Computed values

| Compound | System | Method | Remark | Result |
|---|---|---|---|---|
| bare TiN(100) | full inhibitor layer of hexamethyldisilazane (bound by SiMe3(NHSiMe3) → Si2C6H18N* + ½ H2), 1.78 nm² cell, 1.7 molecules per nm² | r²SCAN+rVV10 | its electronic state is in doubt | mean length of the N-Ti bonds to the surface 2.08 Å; mean length of the C-Ti bonds to the surface 2.66 Å; mean Bader charge of a molecule's largest adsorbed fragment -0.71 e; change in the cell's dipole moment from the uninhibited surface (positive if its positive end points outward) -0.35 e Å |
| amorphous TiO₂ surface with an OH density of 4.1 nm⁻² | inhibitor layer of aniline (bound by aniline + OH* → C6H6N* + H2O), 1.46 nm² slab cell, inhibitor loading 0.7 molecules/nm² | r²SCAN+rVV10 | one patch of a glass that a learned potential made | mean length of the N-Ti bonds to the surface 1.93 Å; mean Bader charge of a molecule's largest adsorbed fragment -0.42 e; change in the cell's dipole moment from the uninhibited surface (positive if its positive end points outward) 0.02 e Å |